Task: estimate the B3LYP-D4/C-PCM with no outer waters result for [Ir(NH<sub>3</sub>)<sub>3</sub>(H<sub>2</sub>O)<sub>3</sub>]³⁺ in aqueous solution (S = 0 state in an octahedral environment).
Answer: iridium–ammonia bond length 2.059 Å and iridium–water bond length 2.115 Å